{"formula": "AgCuNiSn", "sg": "F-43m", "case": "(110) surface, 8.9 Å film", "xc": "DFT (LDA)", "workfunction [eV]": 4.7}
{"formula": "L12 LaSn3", "sg": "Pm-3m", "case": "(1 1 1) face, 13.7 Å thick", "xc": "revPBE", "workfunction [eV]": 3.6}
{"formula": "manganese iron germanide (MnFeGe4)", "case": "slab model of the (100) surface, approximately 9 Å thick, with Pb on the outermost Ge sites", "xc": "DFT-PBE", "workfunction [eV]": 3.8}
{"formula": "ordered Ni2Ge0.5Si0.5", "sg": "Pmn21", "case": "(0 1 0) face, 10.0 Å thick", "xc": "DFT-r2SCAN", "workfunction [eV]": 4.7}
{"formula": "TaReSi4", "sg": "C2/m", "case": "(100) surface, 15.8 Å film", "xc": "WC", "workfunction [eV]": 5.0}
{"formula": "tantalum titanium carbide (Ta2TiC3)", "sg": "Immm", "case": "(0 1 0) face, 8.9 Å thick", "xc": "DFT-PBE", "workfunction [eV]": 3.6}
{"formula": "LiRh intermetallic", "sg": "P-6m2", "case": "(11-20) face, 6.6 Å thick", "xc": "DFT-PBEsol", "workfunction [eV]": 3.6}
{"formula": "NiCu5 intermetallic", "sg": "P4/mmm", "case": "(1 1 0) face, 7.1 Å thick", "xc": "DFT-PBEsol", "workfunction [eV]": 4.8}
{"formula": "Ta2WSi6", "sg": "C222", "case": "(001) surface, 13.1 Å film", "xc": "DFT-PBEsol", "workfunction [eV]": 4.1}
{"formula": "manganese gallium germanide (MnGaGe)", "sg": "P4/nmm", "case": "(1 0 0) face, 3.9 Å thick", "xc": "DFT-PBEsol", "workfunction [eV]": 4.4}
{"formula": "Hf5CN4", "sg": "I4/m", "case": "(1 1 0) face, 5.1 Å thick", "xc": "DFT-r2SCAN", "workfunction [eV]": 2.6}
{"formula": "AuSn2", "sg": "Fm-3m", "case": "(111) surface, 3.8 Å film", "xc": "revPBE", "workfunction [eV]": 4.2}
{"formula": "AuGa intermetallic", "case": "slab model of the (001) surface, approximately 9 Å thick, with La on the outermost Ga sites", "xc": "DFT-r2SCAN", "workfunction [eV]": 3.6}
{"formula": "Pt3Au2Ag intermetallic", "sg": "Amm2", "case": "(0 1 0) face, 4.2 Å thick", "xc": "BLYP", "workfunction [eV]": 4.7}
{"formula": "1T-TiSe2", "case": "2D sheet, N = 2 layers", "xc": "optB88-vdW", "workfunction [eV]": 5.6}
{"formula": "Bi2Sb2S3Te3", "case": "Sn on the Bi site in a sheet, site fraction 1/4", "xc": "DFT (LDA)", "remark": "doubtful", "workfunction [eV]": 5.3}